Simulation summary

CuAg2Sn4 in C2/m
functional: PET-OMat-S (machine-learned potential)
G_VRH: 12.71 GPa
modulus of elasticity (Hill average): 35.49 GPa
Voigt-Reuss-Hill Poisson ratio ν_VRH: 0.396
longitudinal sound speed in the polycrystalline material: 3.057 km/s
transverse acoustic velocity vT in polycrystalline form: 1.271 km/s
Debye temperature ΘD from the average sound velocity: 151.1 K

orthorhombic Be₂HgSSe₂ in No. 36
functional: PBEsol
G_VRH: 37.24 GPa
modulus of elasticity (Hill average): 95.43 GPa
Voigt-Reuss-Hill Poisson ratio ν_VRH: 0.281
longitudinal sound speed in the polycrystalline material: 4.544 km/s
transverse acoustic velocity vT in polycrystalline form: 2.507 km/s

rhombohedral CdHfO₃ (cadmium hafnium oxide) in No. 148
functional: PBEsol
G_VRH: 47.87 GPa
modulus of elasticity (Hill average): 130.2 GPa
elastic stiffness constant C11: 279.9 GPa
elastic stiffness constant C12: 158.3 GPa
elastic stiffness constant C13: 98.60 GPa

orthorhombic Sc₅PTe₄ in No. 71
functional: PET-MAD-S 1.6 (machine-learned potential)
G_VRH: 36.88 GPa
modulus of elasticity (Hill average): 92.98 GPa
Voigt-Reuss-Hill Poisson ratio ν_VRH: 0.261
longitudinal sound speed in the polycrystalline material: 4.648 km/s
transverse acoustic velocity vT in polycrystalline form: 2.645 km/s
Debye temperature ΘD from the average sound velocity: 302.9 K

Ti3ZrNb2GeSi2 in Amm2
functional: PET-MAD-S 1.6 (machine-learned potential)
G_VRH: 81.16 GPa
modulus of elasticity (Hill average): 205.8 GPa
Voigt-Reuss-Hill Poisson ratio ν_VRH: 0.268
longitudinal sound speed in the polycrystalline material: 6.476 km/s
transverse acoustic velocity vT in polycrystalline form: 3.646 km/s
Debye temperature ΘD from the average sound velocity: 473.4 K

orthorhombic HfV₄Mo intermetallic in No. 65
functional: PET-OMat-S (machine-learned potential)
G_VRH: 42.60 GPa
modulus of elasticity (Hill average): 117.4 GPa
Voigt-Reuss-Hill Poisson ratio ν_VRH: 0.378
longitudinal sound speed in the polycrystalline material: 4.998 km/s
transverse acoustic velocity vT in polycrystalline form: 2.215 km/s
Debye temperature ΘD from the average sound velocity: 300.2 K

cubic CoPd₇ intermetallic in No. 225
functional: PET-OMat-S (machine-learned potential)
G_VRH: 52.17 GPa
modulus of elasticity (Hill average): 140.9 GPa
elastic stiffness constant C11: 192.9 GPa
elastic stiffness constant C12: 138.6 GPa
elastic stiffness constant C44: 80.60 GPa
Voigt-Reuss-Hill Poisson ratio ν_VRH: 0.350

AgCu8 in P-31m
functional: EAM (force field)
G_VRH: 20.94 GPa
modulus of elasticity (Hill average): 59.26 GPa
relative energy vs. the I4/mmm polymorph: 14.06 meV/atom
Voigt-Reuss-Hill Poisson ratio ν_VRH: 0.415
longitudinal sound speed in the polycrystalline material: 3.982 km/s
transverse acoustic velocity vT in polycrystalline form: 1.521 km/s

cubic Pb₆SnO₈ (lead tin oxide) in No. 225
functional: r2SCAN
G_VRH: 42.64 GPa
modulus of elasticity (Hill average): 111.4 GPa
elastic stiffness constant C11: 164.6 GPa
elastic stiffness constant C12: 61.50 GPa
elastic stiffness constant C44: 37.56 GPa

tetragonal VS (vanadium sulfide) in No. 109
functional: MACE-MPA-0 (machine-learned potential)
G_VRH: 89.38 GPa
modulus of elasticity (Hill average): 226.4 GPa
elastic stiffness constant C11: 286.8 GPa
elastic stiffness constant C12: 125.4 GPa
elastic stiffness constant C13: 94.54 GPa
elastic stiffness constant C33: 257.9 GPa

tetragonal V₅Pd intermetallic in No. 123
functional: PET-OMAD-S (machine-learned potential)
G_VRH: 36.96 GPa
modulus of elasticity (Hill average): 103.9 GPa
elastic stiffness constant C11: 243.3 GPa
elastic stiffness constant C12: 156.8 GPa
elastic stiffness constant C13: 145.2 GPa
elastic stiffness constant C33: 263.9 GPa

rhombohedral Mg₃HgZn₃O₇ (magnesium mercury zinc oxide) in No. 160
functional: SevenNet-0 (machine-learned potential)
G_VRH: 33.65 GPa
modulus of elasticity (Hill average): 91.89 GPa
elastic stiffness constant C11: 165.9 GPa
elastic stiffness constant C12: 85.54 GPa
elastic stiffness constant C13: 78.10 GPa
elastic stiffness constant C33: 212.6 GPa

FeCuNi5 in Imm2
functional: EAM (force field)
G_VRH: 73.76 GPa
modulus of elasticity (Hill average): 191.4 GPa
Voigt-Reuss-Hill Poisson ratio ν_VRH: 0.297
longitudinal sound speed in the polycrystalline material: 5.393 km/s
transverse acoustic velocity vT in polycrystalline form: 2.896 km/s
Debye temperature ΘD from the average sound velocity: 431.1 K

hexagonal CrP₂ (chromium phosphide) in No. 187
functional: PBEsol
G_VRH: 80.62 GPa
modulus of elasticity (Hill average): 204.9 GPa
elastic stiffness constant C11: 189.2 GPa
elastic stiffness constant C12: 90.67 GPa
elastic stiffness constant C13: 99.24 GPa
elastic stiffness constant C33: 497.5 GPa

rhombohedral BaAl₂ZrO₆ (barium aluminum zirconium oxide) in No. 148
functional: PBEsol
G_VRH: 54.13 GPa
modulus of elasticity (Hill average): 140.0 GPa
elastic stiffness constant C11: 264.9 GPa
elastic stiffness constant C12: 84.72 GPa
elastic stiffness constant C13: 40.55 GPa

HgMg7S6Se2 in P3m1
functional: PET-MAD-S 1.6 (machine-learned potential)
G_VRH: 18.71 GPa
modulus of elasticity (Hill average): 50.36 GPa
elastic stiffness constant C11: 81.35 GPa
elastic stiffness constant C12: 45.55 GPa
elastic stiffness constant C13: 36.20 GPa
elastic stiffness constant C33: 91.34 GPa

rhombohedral Pt₄Au₃ intermetallic in No. 146
functional: EAM (force field)
G_VRH: 37.03 GPa
modulus of elasticity (Hill average): 105.4 GPa
elastic stiffness constant C11: 288.0 GPa
elastic stiffness constant C12: 203.9 GPa
elastic stiffness constant C13: 191.9 GPa
elastic stiffness constant C33: 294.4 GPa

Li3NpO4 in Fmmm
functional: PBEsol
G_VRH: 55.64 GPa
modulus of elasticity (Hill average): 139.8 GPa
largest on-site spin moment: 1.650 μ_B
Voigt-Reuss-Hill Poisson ratio ν_VRH: 0.256
longitudinal sound speed in the polycrystalline material: 5.115 km/s
transverse acoustic velocity vT in polycrystalline form: 2.930 km/s

orthorhombic Ti₅In₃ intermetallic in No. 65
functional: PET-MAD-S 1.6 (machine-learned potential)
G_VRH: 43.97 GPa
modulus of elasticity (Hill average): 114.1 GPa
Voigt-Reuss-Hill Poisson ratio ν_VRH: 0.297
longitudinal sound speed in the polycrystalline material: 4.836 km/s
transverse acoustic velocity vT in polycrystalline form: 2.598 km/s
Debye temperature ΘD from the average sound velocity: 325.9 K

FePt5Zn4 in P4/mmm
functional: MACE-MPA-0 (machine-learned potential)
G_VRH: 70.15 GPa
modulus of elasticity (Hill average): 186.5 GPa
elastic stiffness constant C11: 295.0 GPa
elastic stiffness constant C12: 104.3 GPa
elastic stiffness constant C13: 150.1 GPa
elastic stiffness constant C33: 239.9 GPa

hexagonal TaWIr₆ intermetallic in No. 187
functional: MACE-MPA-0 (machine-learned potential)
G_VRH: 196.1 GPa
modulus of elasticity (Hill average): 504.9 GPa
elastic stiffness constant C11: 701.6 GPa
elastic stiffness constant C12: 254.6 GPa
elastic stiffness constant C13: 249.3 GPa
elastic stiffness constant C33: 655.6 GPa

Hf3Ta3Si4 in Amm2
functional: PET-OMat-S (machine-learned potential)
G_VRH: 110.8 GPa
modulus of elasticity (Hill average): 274.7 GPa
Voigt-Reuss-Hill Poisson ratio ν_VRH: 0.240
longitudinal sound speed in the polycrystalline material: 5.256 km/s
transverse acoustic velocity vT in polycrystalline form: 3.076 km/s
Debye temperature ΘD from the average sound velocity: 395.8 K

rhombohedral Sc₂YAlO₆ (scandium yttrium aluminum oxide) in No. 148
functional: SevenNet-0 (machine-learned potential)
G_VRH: 75.91 GPa
modulus of elasticity (Hill average): 193.7 GPa
elastic stiffness constant C11: 320.6 GPa
elastic stiffness constant C12: 126.3 GPa
elastic stiffness constant C13: 61.17 GPa
elastic stiffness constant C33: 209.2 GPa

monoclinic Co₂Ni₂PtAl₅ intermetallic in No. 10
functional: SevenNet-l3i5 (machine-learned potential)
G_VRH: 39.38 GPa
modulus of elasticity (Hill average): 109.8 GPa
Voigt-Reuss-Hill Poisson ratio ν_VRH: 0.394
longitudinal sound speed in the polycrystalline material: 5.473 km/s
transverse acoustic velocity vT in polycrystalline form: 2.286 km/s
Debye temperature ΘD from the average sound velocity: 332.1 K